Computed values

scheelite-type bismuth(III) arsenate; AM05; calculated E_g^dir: 3.001 eV
Cs2SnF3Br in I4mm; LDA; CBM effective mass: 1.27 mₑ